First-principles data

crystal; space group; method; remark; result
KTlPdClBr₃; Pm, No. 6; DFT (r2SCAN); doubtful; directionally averaged hole effective mass (harmonic mean) 2.317 m_0
ordered Ba₀.₅Ca₀.₅O; P6₃/mmc, No. 194; N12; -; "directionally averaged hole effective mass (harmonic mean) 0.883 m_0; G_Hill 47.46 GPa; Young's modulus (Voigt–Reuss–Hill average) 121.1 GPa; second-order elastic constant C11 151.2 GPa; second-order elastic constant C12 65.43 GPa"
Pb₄HgSe₂Te₃; R3m, No. 160; DFT-PBEsol; -; directionally averaged hole effective mass (harmonic mean) 0.536 m_0
SnC₂N₂Se₂; P1̄, No. 2; MGGAC; -; directionally averaged hole effective mass (harmonic mean) 0.690 m_0